DFT results

Rb2Cd3O4 (space group No. 15), temperature: 300, mass of: Rb, mass: 43.0
functional: Boltzmann equation in r²SCAN, with Rb's mass set to 43
wave-like tunneling fraction of the lattice thermal conductivity at 300 K from the Boltzmann transport equation in r2SCAN with the mass of one element altered: 31 %
four-phonon contribution to the total scattering rate of heat-carrying phonons at 300 K with one element's mass modified (BTE, r2SCAN): 15 %
mean free path Λ_50 at which the normalized cumulative κ_lat reaches 0.5 (r²SCAN BTE, one element's mass modified, T = 300 K): 4.4 nm